Calculated properties

[optB88-vdW//r²SCAN+rVV10] amorphous SiO2 with 4.1 OH per 100 Å² of surface, inhibitor layer of tris(dimethylamino)(methyl)silane (bound by SiMe(NMe2)3 + H* → SiC5H15N2* + C2H7N), 1.45 nm² supercell (remark: r2SCAN+rVV10 missed its lab check on layers' densities and losses; one patch of a glass that a learned potential made; the slab has a lower form): maximum coverage before sites run out or added molecules gain over 0.7 eV less than the first = 1.4 molecules per nm²